DFT results

Formula, Space group, System, Functional, Na Bader charge [e], Na magnetic moment [μB], Trace of the relaxation volume tensor [Å³], d_min(Na-Ru) [Å], d_min(Na-Al) [Å]
Ru2Al3, I4/mmm, "aluminum-site sodium (Na(Al)), most stable of the symmetry-inequivalent sites", r²SCAN, 0.73, 0, 4.7, 2.65, 2.69